Relaxed structures from a DFT study of these cases:
- an O vacancy with added H near the interface of HfO2/SiO2 on Si(001) (model 2)
- an O vacancy near the interface of HfO2/SiO2 on Si(001) (model 2)

They can include metastable forms and reference structures, such as a clean host or a free molecule. Learned potentials proposed many of the starting structures, and made any amorphous part.

A periodic cell (H5Hf33O129Si122, charge +1), relaxed in HSE06:
289
Lattice="10.8885 0 0 0 10.8885 0 -0.2638 -0.329 39.0348" pbc="T T T"
O 7.969 7.978 0.222
O 2.746 8.073 0.293
O 2.685 2.577 0.381
Si 1.66 6.897 0.613
Si 9.033 9.173 0.568
Si 1.591 1.427 0.74
Si 7.37 1.628 0.657
Si 8.983 3.437 0.742
Si 6.847 6.879 0.681
Si 3.763 3.715 0.815
Si 3.856 9.191 0.75
Si 10.786 8.025 1.748
Si 5.481 2.524 1.867
Si 8.036 5.239 1.917
Si 10.786 2.531 1.966
Si 2.685 10.73 2.047
Si 2.631 5.314 2.081
Si 5.381 8.033 2.087
Si 8.108 10.757 2.053
Si 9.474 6.637 3.204
Si 4.109 1.205 3.317
Si 1.22 3.941 3.348
Si 6.709 3.917 3.33
Si 1.232 9.34 3.267
Si 9.536 1.146 3.394
Si 4.038 6.63 3.41
Si 6.713 9.433 3.403
Si 2.68 2.576 4.633
Si 8.128 8.003 4.627
Si 8.115 2.554 4.66
Si 5.38 5.252 4.732
Si 10.774 5.313 4.679
Si 2.618 8.011 4.662
Si -0.03 10.676 4.731
Si 5.365 10.754 4.764
Si 1.345 1.194 6.016
Si 9.445 3.926 6.038
Si 1.28 6.646 6.031
Si 6.765 6.645 6.016
Si 3.978 9.362 6.049
Si 6.763 1.222 6.062
Si 4.002 3.91 6.067
Si 9.463 9.336 6.055
Si -0.04 2.556 7.356
Si 5.397 2.57 7.414
Si 2.64 5.293 7.396
Si 8.097 5.29 7.396
Si 5.373 7.99 7.368
Si 10.825 7.986 7.409
Si 2.655 10.731 7.415
Si 8.106 10.723 7.398
Si 4.038 1.194 8.747
Si 9.486 1.207 8.732
Si 1.292 3.92 8.745
Si 6.735 9.343 8.733
Si 6.751 3.944 8.774
Si 4.012 6.648 8.759
Si 9.459 6.63 8.76
Si 1.291 9.357 8.76
Si 2.688 2.574 10.079
Si 8.163 2.599 10.106
Si 5.371 5.292 10.122
Si 10.804 5.261 10.108
Si 2.655 8.012 10.133
Si 8.098 7.995 10.105
Si 5.385 10.704 10.083
Si 10.794 10.695 10.096
Si 1.297 1.194 11.361
Si 6.786 1.185 11.366
Si 4.035 3.915 11.481
Si 1.252 6.632 11.45
Si 6.756 6.634 11.479
Si 9.438 9.343 11.493
Si 4.039 9.379 11.489
Si 9.494 3.946 11.553
Si 5.491 2.525 12.743
Si 0.036 2.514 12.797
Si 2.621 5.286 12.788
Si 5.407 8.003 12.841
Si 2.613 10.764 12.761
Si 8.088 10.775 12.8
Si 8.071 5.303 12.914
Si 10.769 7.951 12.855
Si 9.513 1.198 14.13
Si 3.984 1.318 14.068
Si 4.006 6.628 14.129
Si 1.276 9.376 14.101
Si 6.753 3.833 14.239
Si 1.374 3.857 14.202
Si 6.773 9.416 14.221
Si 9.373 6.687 14.345
Si 4.913 10.442 15.244
Si 4.978 4.891 15.33
Si 3.364 3.151 15.429
Si 10.562 4.936 15.373
Si 2.802 8.186 15.393
Si 10.662 10.544 15.448
Si 8.396 2.686 15.547
Si 8.321 8.431 15.698
O 9.451 3.874 15.923
O 3.916 9.338 15.88
O 9.545 9.464 16
H 0.416 0.28 16.635
O 0.523 5.379 16.659
O 2.068 7.56 16.69
H 5.277 5.223 16.752
O 8.021 1.917 16.931
O 3.701 2.713 17
H 4.742 0.488 17.094
O 7.548 8.309 17.145
Si 1.185 6.512 17.543
Si 4.521 1.733 17.98
O -0.031 7.316 18.22
Si 7.577 1.448 18.422
O 7.494 10.701 18.416
O 6.023 2.016 18.525
O 2.145 5.666 18.534
Si 7.546 9.089 18.583
O 3.822 7.524 19.062
O 3.507 1.583 19.241
O 8.872 8.636 19.385
O 4.18 10.073 19.363
O 6.274 8.548 19.451
O 8.586 2.003 19.551
Si 10.301 7.895 19.618
Si 3.062 6.246 19.719
Si 4.706 8.62 19.854
O 4.205 5.256 20.233
Si 3.585 0.362 20.284
O 0.542 8.772 20.287
O 10.403 3.814 20.555
O 9.903 6.608 20.582
Si 9.598 2.409 20.816
O 6.79 5.796 20.817
O 2.172 -0.116 20.943
O 2.002 6.587 20.917
O 10.687 1.168 21.002
Si 5.399 5.155 21.32
O 4.193 8.466 21.393
O 4.53 0.694 21.526
O 5.501 3.599 21.694
Hf 1.913 8.524 21.742
O 6.933 10.463 21.721
Hf 0.219 5.231 21.839
Hf 8.244 6.701 21.776
Si 0.968 0.557 21.929
O 8.723 2.464 22.182
O 9.07 8.651 22.235
Si 5.657 0.214 22.538
O 6.795 7.97 22.667
Si 7.673 9.369 22.678
O 0.631 10.03 22.693
O 5.05 5.811 22.809
O 1.646 1.581 22.925
O 9.218 5.437 22.857
O -0.014 3.672 23.036
O 0.545 7.378 22.984
O 1.995 5.031 23.13
O 6.066 1.488 23.458
O 2.901 8.19 23.524
Hf 5.395 3.503 23.635
Hf 4.903 7.738 23.674
O 5.367 9.985 23.7
Hf 9.11 3.335 23.936
Hf 1.602 3.196 24.129
Hf 10.344 8.88 24.062
O 8.115 10.081 24.057
O 3.659 2.802 24.32
O 7.188 3.99 24.269
Hf 1.932 6.574 24.48
O 8.924 7.739 24.988
Hf 6.688 0.392 25.239
O -0.137 2.422 25.214
O 3.79 6.566 25.199
O 8.261 1.867 25.277
O 0.619 5.228 25.347
O 6.124 7.518 25.314
O 0.06 10.257 25.441
O 0.629 7.829 25.617
O 5.201 4.374 25.852
O 9.075 4.485 25.913
O 5.811 1.971 26.103
O 2.037 3.358 26.145
Hf 9.95 6.344 26.131
Hf 9.804 0.841 26.303
Hf 3.907 2.741 26.429
Hf 7.157 3.605 26.399
Hf 7.48 8.558 26.48
O 5.715 10.045 26.463
O 8.215 10.48 26.535
Hf 5.144 6.285 26.783
Hf 0.215 3.713 27.035
O 3.088 8.786 27.243
Hf 1.194 9.429 27.192
O 3.336 0.973 27.271
O 6.82 5.226 27.538
O 8.949 7.548 27.493
O 9.729 2.33 27.692
O 0.058 0.065 27.896
O 10.687 5.545 27.862
O 6.248 7.764 27.861
Hf 4.483 10.114 28.152
O 7.213 2.789 28.299
O 3.868 3.494 28.333
O 3.811 6.194 28.274
O 1.109 2.721 28.536
O 0.731 7.999 28.485
O 6.455 10.109 29.09
Hf 2.888 1.887 29.186
O 2.305 10.032 29.209
Hf 9.909 7.11 29.314
Hf 2.705 7.715 29.294
O 4.601 0.831 29.439
Hf 10.504 1.379 29.463
Hf 7.158 4.482 29.53
Hf 6.598 1.265 29.584
O 8.606 0.761 29.655
O 4.446 8.608 29.66
O 8.866 5.428 29.761
Hf 6.391 8.123 29.903
Hf 4.122 4.778 30.029
O 5.926 6.021 30.002
O 8.531 8.415 30.091
O 5.646 3.191 30.273
O 1.496 1.247 30.502
O 2.71 6.042 30.547
O 2.891 3.269 30.821
O 10.492 10.485 30.817
O -0.175 6.423 31.017
O 10.487 2.84 31.051
O 1.793 8.224 31.107
Hf 1.62 10.193 31.207
Hf 8.514 10.312 31.265
O 7.839 3.792 31.372
O 7.002 1.101 31.52
Hf 9.688 4.704 31.588
O 6.771 9.184 31.693
Hf 1.374 2.722 32.035
O 4.943 4.748 32.15
O 3.363 10.385 32.086
Hf 6.133 2.87 32.329
Hf 1.538 6.524 32.275
O 0.791 4.575 32.498
O 5.367 7.428 32.63
O 1.131 0.752 32.93
O 4.675 1.619 32.884
Si 6.174 8.742 33.148
Si 4.736 6.01 33.179
O 8.851 10.338 33.237
Si 4.184 0.149 33.298
O 9.006 5.357 33.304
O 3.171 6.235 33.38
O 0.57 7.591 33.621
O 5.303 9.953 33.764
O 6.555 3.324 34.192
O 7.391 8.438 34.18
Si 1.673 0.933 34.446
O 1.588 2.626 34.405
O 5.606 5.761 34.505
O 3.158 0.361 34.578
Si 8.544 9.534 34.608
Si 9.24 5.14 34.873
O 10.193 3.816 35.038
Si 0.025 7.64 35.119
Si 6.395 4.541 35.213
O 9.904 8.902 35.239
O 10.023 6.362 35.547
Si 0.804 3.57 35.553
O 0.759 0.404 35.654
O 7.873 4.97 35.703
O 1.633 4.905 35.791
O 7.907 10.4 35.841
O 1.319 7.544 36.133
O 5.487 4.261 36.52
Si 1.93 6.175 36.766
O 0.741 2.664 36.889
Si 0.243 1.126 37.017
O 3.547 6.186 36.959
O 9.534 1.075 37.131
Si 8.356 -0.024 37.314
Si 4.691 5.194 37.56
O 7.133 0.675 38.145
O 1.157 5.891 38.181
O 8.992 9.641 38.194
O 0.875 0.457 38.34
H 9.094 3.497 38.394
O 5.765 6.067 38.399
O 3.957 4.127 38.502
H 4.218 9.452 38.575

A periodic cell (H5Hf33O129Si122, net moment 1 μB), relaxed in HSE06:
289
Lattice="10.8885 0 0 0 10.8885 0 -0.2638 -0.329 39.0348" pbc="T T T"
O 7.987 7.952 0.205
O 2.764 8.044 0.283
O 2.706 2.551 0.366
Si 1.673 6.874 0.618
Si 9.048 9.149 0.561
Si 1.611 1.403 0.735
Si 7.384 1.605 0.662
Si 9.002 3.409 0.741
Si 6.866 6.854 0.673
Si 3.874 9.161 0.747
Si 3.778 3.691 0.812
Si 10.802 8.003 1.747
Si 5.496 2.501 1.865
Si 8.055 5.214 1.911
Si 10.807 2.503 1.962
Si 2.704 10.703 2.038
Si 8.127 10.73 2.048
Si 2.648 5.287 2.079
Si 5.401 8.003 2.08
Si 9.494 6.608 3.2
Si 4.129 1.175 3.312
Si 1.241 3.91 3.345
Si 6.732 3.89 3.327
Si 1.255 9.313 3.264
Si 9.56 1.115 3.389
Si 4.061 6.599 3.405
Si 6.736 9.399 3.396
Si 2.702 2.545 4.63
Si 8.151 7.972 4.625
Si 8.139 2.522 4.654
Si 5.403 5.222 4.729
Si 10.797 5.282 4.673
Si 2.644 7.981 4.657
Si -0.005 10.647 4.728
Si 5.389 10.72 4.753
Si 1.371 1.162 6.015
Si 6.788 1.183 6.05
Si 9.471 3.893 6.032
Si 1.307 6.613 6.023
Si 6.791 6.613 6.013
Si 4.007 9.329 6.043
Si 4.029 3.877 6.063
Si 9.49 9.303 6.05
Si -0.014 2.525 7.354
Si 5.422 2.525 7.401
Si 2.667 5.262 7.39
Si 8.124 5.254 7.389
Si -0.033 7.953 7.402
Si 5.401 7.959 7.366
Si 2.686 10.698 7.409
Si 8.133 10.69 7.392
Si 4.066 1.159 8.746
Si 9.514 1.17 8.729
Si 1.323 3.887 8.741
Si 9.492 6.595 8.75
Si 6.767 9.311 8.73
Si 6.781 3.892 8.754
Si 4.041 6.613 8.754
Si 1.327 9.322 8.751
Si 2.712 2.538 10.079
Si 8.189 2.559 10.101
Si -0.052 5.229 10.102
Si 5.399 5.231 10.093
Si 2.691 7.987 10.131
Si 8.135 7.956 10.096
Si -0.052 10.663 10.086
Si 5.414 10.668 10.082
Si 1.333 1.154 11.37
Si 6.81 1.153 11.369
Si 1.287 6.602 11.443
Si 6.786 6.566 11.431
Si 4.066 3.875 11.478
Si 9.53 3.905 11.544
Si 4.074 9.346 11.496
Si 9.485 9.31 11.477
Si 0.066 2.479 12.803
Si 5.499 2.477 12.756
Si 2.654 5.255 12.779
Si 5.463 7.929 12.784
Si 8.124 10.722 12.776
Si 2.679 10.766 12.779
Si 8.106 5.268 12.888
Si -0.071 7.928 12.854
Si 4.083 1.222 14.139
Si 9.527 1.158 14.124
Si 4.049 6.599 14.105
Si 6.781 9.342 14.129
Si 1.337 9.358 14.092
Si 1.429 3.819 14.203
Si 6.785 3.808 14.213
Si 9.405 6.649 14.325
Si 5.009 4.854 15.309
Si 3.411 3.094 15.444
Si 10.602 4.904 15.355
Si 2.898 8.198 15.38
Si 5.125 10.416 15.365
Si 10.689 10.503 15.428
Si 8.412 2.664 15.537
Si 8.323 8.413 15.644
O 9.498 3.831 15.9
O 4.014 9.295 15.893
O 9.565 9.424 15.97
H 0.426 0.238 16.626
H 5.329 5.211 16.721
O 0.507 5.394 16.667
O 2.115 7.545 16.651
O 8.011 1.95 16.945
O 3.642 2.796 17.07
O 7.551 8.32 17.11
H 4.343 0.454 17.375
Si 1.197 6.543 17.505
Si 4.4 1.753 18.05
O -0.002 7.38 18.19
Si 7.513 1.46 18.406
O 7.503 10.71 18.424
O 5.958 1.995 18.511
O 2.126 5.714 18.546
Si 7.524 9.098 18.541
O 3.747 7.632 19.117
O 3.465 1.724 19.407
O 6.247 8.572 19.427
O 8.831 8.61 19.379
O 4.191 10.16 19.497
O 8.514 2.025 19.563
Si 10.292 7.921 19.579
Si 3.028 6.31 19.726
Si 4.7 8.681 19.899
O 4.183 5.33 20.233
O 0.501 8.809 20.296
Si 3.552 0.454 20.372
O 9.91 6.626 20.549
O 10.362 3.822 20.563
Si 9.539 2.42 20.803
O 6.767 5.838 20.8
O 1.969 6.625 20.938
O 2.133 -0.091 20.983
O 10.633 1.182 21.002
Si 5.381 5.193 21.303
O 4.231 8.468 21.454
O 4.447 0.753 21.661
O 5.485 3.635 21.675
Hf 8.232 6.759 21.718
Hf 1.872 8.564 21.74
O 6.888 10.511 21.743
Hf 0.184 5.255 21.81
Si 0.914 0.587 21.936
O 8.694 2.484 22.192
O 9.047 8.698 22.227
Si 5.632 0.265 22.588
O 6.78 8.005 22.663
Si 7.648 9.409 22.678
O 0.582 10.064 22.709
O 9.177 5.488 22.815
O 5.041 5.822 22.814
O 1.583 1.623 22.929
O 0.512 7.42 22.991
O -0.052 3.732 23.058
O 1.972 5.061 23.126
O 6.061 1.54 23.5
O 2.871 8.229 23.528
Hf 5.365 3.567 23.616
Hf 4.877 7.771 23.646
O 5.372 10.029 23.752
Hf 9.075 3.36 23.931
Hf 1.573 3.234 24.127
Hf 10.307 8.911 24.058
O 8.111 10.11 24.061
O 3.641 2.835 24.313
O 7.159 4.02 24.278
Hf 1.907 6.605 24.467
O 8.898 7.759 24.998
O -0.163 2.448 25.215
O 3.766 6.585 25.185
Hf 6.672 0.416 25.259
O 8.239 1.896 25.293
O 6.098 7.543 25.308
O 0.608 5.254 25.357
O 0.044 10.281 25.443
O 0.606 7.855 25.626
O 5.176 4.39 25.85
O 9.054 4.512 25.918
O 2.014 3.368 26.145
Hf 9.932 6.368 26.133
O 5.796 1.976 26.163
Hf 9.789 0.863 26.302
Hf 3.888 2.756 26.416
Hf 7.133 3.622 26.4
Hf 7.459 8.573 26.474
O 5.703 10.059 26.482
O 8.202 10.497 26.541
Hf 5.121 6.308 26.765
Hf 0.197 3.734 27.033
O 3.071 8.804 27.242
Hf 1.175 9.443 27.177
O 3.308 0.988 27.268
O 6.789 5.242 27.54
O 8.929 7.564 27.5
O 9.72 2.345 27.696
O 0.05 0.082 27.894
O 10.67 5.566 27.867
O 6.232 7.776 27.859
Hf 4.467 10.133 28.154
O 7.223 2.814 28.308
O 3.85 3.512 28.324
O 3.794 6.214 28.266
O 1.093 2.747 28.541
O 0.717 8.022 28.486
O 6.443 10.125 29.097
Hf 2.872 1.905 29.176
O 2.301 10.049 29.215
Hf 9.899 7.127 29.311
Hf 2.691 7.733 29.288
O 4.592 0.856 29.43
Hf 10.494 1.395 29.46
Hf 7.146 4.504 29.528
Hf 6.591 1.284 29.575
O 8.597 0.772 29.651
O 4.434 8.623 29.659
O 8.852 5.449 29.766
Hf 6.379 8.139 29.895
Hf 4.109 4.794 30.017
O 5.909 6.04 30.004
O 8.522 8.432 30.091
O 5.634 3.21 30.264
O 1.487 1.263 30.498
O 2.7 6.058 30.54
O 2.882 3.286 30.817
O 10.483 10.498 30.814
O -0.184 6.435 31.016
O 10.476 2.851 31.054
O 1.781 8.237 31.107
Hf 1.613 10.207 31.203
Hf 8.504 10.322 31.259
O 7.828 3.808 31.371
O 6.99 1.116 31.511
Hf 9.678 4.716 31.586
O 6.761 9.193 31.691
Hf 1.367 2.734 32.032
O 4.934 4.758 32.146
O 3.359 10.391 32.084
Hf 6.121 2.883 32.319
Hf 1.532 6.533 32.27
O 0.783 4.587 32.494
O 5.355 7.44 32.635
O 1.127 0.76 32.923
O 4.666 1.63 32.878
Si 6.168 8.751 33.147
Si 4.728 6.018 33.178
O 8.845 10.341 33.232
Si 4.18 0.158 33.293
O 9.003 5.364 33.306
O 3.163 6.242 33.378
O 0.568 7.59 33.625
O 5.301 9.965 33.762
O 6.555 3.33 34.18
O 7.386 8.442 34.175
Si 1.668 0.94 34.44
O 1.582 2.631 34.399
O 5.603 5.765 34.5
O 3.154 0.37 34.573
Si 8.543 9.536 34.604
Si 9.237 5.142 34.874
O 10.188 3.817 35.038
Si 0.025 7.638 35.124
Si 6.39 4.543 35.207
O 9.903 8.902 35.233
O 0.756 0.404 35.644
Si 0.799 3.57 35.554
O 10.019 6.364 35.551
O 7.867 4.972 35.7
O 1.629 4.905 35.786
O 7.909 10.398 35.838
O 1.319 7.538 36.136
O 5.48 4.25 36.505
Si 1.933 6.168 36.771
O 0.74 2.658 36.884
Si 0.247 1.118 37.017
O 3.55 6.173 36.956
O 9.54 1.06 37.13
Si 8.363 -0.04 37.317
Si 4.694 5.18 37.559
O 7.14 0.655 38.144
O 1.16 5.874 38.18
O 9.003 9.619 38.183
O 0.891 0.442 38.327
H 9.108 3.464 38.39
O 5.78 6.048 38.386
O 3.964 4.109 38.496
H 4.235 9.417 38.567

A periodic cell (H5Hf33O129Si122, charge -1), relaxed in HSE06:
289
Lattice="10.8885 0 0 0 10.8885 0 -0.2638 -0.329 39.0348" pbc="T T T"
O 8.011 7.943 0.195
O 2.79 8.032 0.274
O 2.73 2.542 0.357
Si 1.697 6.866 0.624
Si 9.072 9.139 0.562
Si 1.635 1.396 0.74
Si 7.406 1.597 0.667
Si 9.027 3.399 0.742
Si 6.889 6.846 0.668
Si 3.9 9.15 0.745
Si 3.798 3.683 0.818
Si 10.828 7.996 1.75
Si 5.52 2.495 1.867
Si 8.08 5.207 1.907
Si 10.833 2.497 1.966
Si 2.732 10.695 2.037
Si 8.155 10.721 2.049
Si 2.672 5.279 2.084
Si 5.428 7.994 2.079
Si 9.521 6.599 3.2
Si 4.157 1.166 3.312
Si 6.761 3.883 3.327
Si 1.285 9.306 3.266
Si 9.589 1.106 3.391
Si 1.268 3.902 3.351
Si 4.091 6.591 3.407
Si 6.765 9.389 3.396
Si 2.732 2.538 4.632
Si 8.182 7.964 4.626
Si 8.169 2.515 4.655
Si 5.435 5.216 4.731
Si 10.825 5.277 4.677
Si 2.676 7.975 4.659
Si 0.026 10.641 4.731
Si 5.42 10.712 4.752
Si 1.404 1.155 6.018
Si 6.819 1.174 6.05
Si 9.502 3.885 6.034
Si 1.34 6.607 6.024
Si 6.824 6.606 6.016
Si 4.042 9.323 6.046
Si 4.062 3.869 6.064
Si 9.523 9.296 6.052
Si 0.021 2.519 7.357
Si 5.456 2.517 7.402
Si 8.158 5.247 7.392
Si 2.703 5.256 7.391
Si 0.005 7.95 7.403
Si 5.438 7.954 7.369
Si 2.723 10.694 7.412
Si 8.168 10.684 7.394
Si 9.552 1.162 8.732
Si 1.362 3.88 8.743
Si 9.531 6.59 8.747
Si 6.805 9.306 8.735
Si 4.102 1.154 8.753
Si 6.815 3.881 8.754
Si 4.077 6.607 8.754
Si 1.365 9.319 8.754
Si 2.748 2.535 10.088
Si 8.224 2.548 10.101
Si -0.012 5.226 10.101
Si 5.435 5.22 10.091
Si 2.735 7.987 10.131
Si 8.182 7.952 10.096
Si -0.008 10.663 10.093
Si 5.454 10.664 10.087
Si 1.378 1.148 11.389
Si 6.851 1.146 11.376
Si 1.33 6.6 11.44
Si 6.825 6.559 11.416
Si 4.108 3.867 11.488
Si 9.569 3.896 11.537
Si 4.114 9.343 11.502
Si 9.53 9.308 11.483
Si 2.75 -0.103 12.799
Si 0.103 2.482 12.811
Si 5.522 2.452 12.767
Si 2.697 5.259 12.781
Si 5.534 7.939 12.77
Si 8.151 10.696 12.783
Si 8.144 5.259 12.869
Si -0.016 7.93 12.856
Si 9.555 1.15 14.117
Si 4.113 6.613 14.077
Si 1.404 9.361 14.094
Si 6.748 9.395 14.145
Si 4.213 1.134 14.191
Si 1.479 3.819 14.212
Si 6.823 3.801 14.194
Si 9.438 6.643 14.301
Si 5.041 4.846 15.281
Si 10.627 4.901 15.348
Si 3.474 3.05 15.403
Si 3.01 8.233 15.367
Si 10.723 10.49 15.411
Si 8.434 2.654 15.53
Si 8.332 8.42 15.59
Si 5.309 10.489 15.67
O 9.534 3.812 15.89
O 4.089 9.299 15.943
O 9.587 9.416 15.936
H 0.441 0.219 16.624
O 2.216 7.488 16.591
H 5.361 5.203 16.694
O 0.461 5.432 16.692
O 8.021 1.974 16.959
O 3.68 2.81 17.051
O 7.62 8.281 17.105
H 3.934 0.397 17.466
Si 1.224 6.589 17.451
Si 4.318 1.685 18.02
O 0.072 7.556 18.073
Si 7.488 1.415 18.376
O 5.902 1.821 18.474
Si 7.54 9.073 18.511
O 7.651 10.674 18.46
O 2.075 5.772 18.569
O 3.765 7.651 19.127
O 3.46 1.783 19.449
O 8.78 8.465 19.444
O 6.255 8.596 19.424
Si 10.358 7.946 19.497
O 8.432 2.038 19.573
O 4.205 10.197 19.555
Si 3.013 6.341 19.728
Si 4.709 8.707 19.906
O 4.128 5.313 20.238
O 0.486 8.866 20.289
Si 3.547 0.507 20.395
O 10.029 6.599 20.382
O 10.335 3.758 20.626
O 6.699 5.895 20.697
Si 9.495 2.359 20.786
O 10.583 1.109 20.919
O 2.13 -0.064 21.003
O 1.985 6.693 20.951
Si 5.368 5.199 21.259
Hf 8.214 6.941 21.383
O 4.246 8.48 21.465
O 4.413 0.802 21.709
O 5.526 3.65 21.659
Hf 1.873 8.598 21.731
Hf 0.077 5.286 21.78
O 6.875 10.575 21.797
Si 0.864 0.596 21.898
O 8.714 2.365 22.221
O 9.032 8.792 22.229
Si 5.599 0.304 22.625
O 9.095 5.722 22.552
O 6.758 8.03 22.579
Si 7.607 9.43 22.702
O 0.575 10.094 22.725
O 5.03 5.809 22.789
O 1.439 1.727 22.853
O 0.508 7.449 22.982
O 1.917 5.061 23.095
O 10.669 3.926 23.219
O 2.87 8.232 23.521
O 6.009 1.565 23.566
Hf 5.325 3.631 23.598
Hf 4.875 7.773 23.598
O 5.329 10.043 23.766
Hf 8.995 3.209 23.973
Hf 10.29 8.88 24.023
Hf 1.486 3.275 24.117
O 8.011 10.045 24.146
O 3.593 2.895 24.29
O 7.142 3.983 24.294
Hf 1.902 6.597 24.436
O 8.909 7.718 24.991
O 10.657 2.377 25.205
O 3.756 6.562 25.162
Hf 6.594 0.386 25.304
O 6.087 7.531 25.272
O 8.177 1.836 25.361
O 0.66 5.231 25.406
O -0.005 10.236 25.449
O 0.607 7.826 25.622
O 5.154 4.378 25.843
O 9.045 4.471 25.925
O 1.941 3.253 26.138
Hf 9.94 6.327 26.123
O 5.751 1.95 26.244
Hf 9.751 0.803 26.332
Hf 3.846 2.749 26.391
Hf 7.094 3.597 26.419
Hf 7.479 8.538 26.422
O 5.639 10.024 26.498
O 8.153 10.464 26.598
Hf 5.107 6.308 26.742
Hf 0.158 3.691 27.04
Hf 1.144 9.395 27.149
O 3.043 8.795 27.239
O 3.278 0.984 27.279
O 6.755 5.218 27.546
O 8.935 7.531 27.48
O 9.703 2.296 27.713
O 6.258 7.751 27.83
O 0.042 0.039 27.905
O 10.644 5.528 27.876
Hf 4.427 10.134 28.17
O 7.231 2.805 28.327
O 3.816 3.52 28.3
O 3.79 6.215 28.255
O 0.708 7.99 28.483
O 1.059 2.742 28.568
O 6.416 10.123 29.103
Hf 2.859 1.915 29.169
O 2.304 10.012 29.238
Hf 9.892 7.098 29.3
Hf 2.679 7.728 29.287
O 4.57 0.859 29.445
Hf 10.489 1.364 29.472
Hf 7.131 4.494 29.534
Hf 6.575 1.27 29.578
O 4.434 8.599 29.643
O 8.587 0.752 29.667
O 8.835 5.434 29.776
Hf 6.385 8.133 29.855
Hf 4.101 4.797 29.999
O 5.899 6.038 30.003
O 8.526 8.425 30.069
O 5.613 3.207 30.257
O 1.493 1.243 30.5
O 2.694 6.05 30.537
O 2.87 3.29 30.81
O 10.481 10.481 30.826
O -0.188 6.407 31.008
O 10.468 2.821 31.068
O 1.766 8.218 31.113
Hf 1.616 10.188 31.211
Hf 8.499 10.299 31.258
O 7.813 3.789 31.375
O 6.963 1.101 31.513
Hf 9.671 4.691 31.585
O 6.767 9.149 31.685
Hf 1.369 2.718 32.032
O 4.93 4.754 32.144
O 3.361 10.355 32.095
Hf 6.101 2.876 32.315
Hf 1.523 6.511 32.268
O 0.775 4.566 32.494
O 5.321 7.44 32.669
O 1.138 0.746 32.929
O 4.632 1.629 32.862
Si 6.167 8.739 33.147
Si 4.716 6.004 33.186
O 8.837 10.325 33.232
Si 4.181 0.148 33.289
O 9.003 5.344 33.305
O 3.147 6.208 33.383
O 0.559 7.566 33.623
O 5.327 9.98 33.751
O 6.541 3.305 34.178
O 7.383 8.427 34.179
Si 1.679 0.928 34.445
O 1.592 2.62 34.401
O 5.599 5.741 34.501
O 3.165 0.355 34.577
Si 8.541 9.521 34.607
Si 9.238 5.122 34.874
O 10.196 3.802 35.037
Si 0.024 7.62 35.125
Si 6.386 4.519 35.207
O 9.904 8.885 35.229
O 0.769 0.392 35.649
Si 0.808 3.558 35.556
O 10.013 6.347 35.552
O 7.867 4.943 35.693
O 1.633 4.895 35.787
O 7.915 10.384 35.842
O 1.321 7.522 36.132
O 5.483 4.231 36.509
Si 1.944 6.157 36.773
O 0.751 2.647 36.884
O 3.563 6.163 36.946
Si 0.259 1.106 37.023
O 9.552 1.048 37.121
Si 8.377 -0.053 37.32
Si 4.707 5.174 37.563
O 7.157 0.645 38.145
O 1.177 5.866 38.182
O 9.024 9.607 38.178
O 0.905 0.435 38.33
H 9.131 3.448 38.388
O 5.8 6.043 38.376
O 3.974 4.111 38.501
H 4.261 9.403 38.563
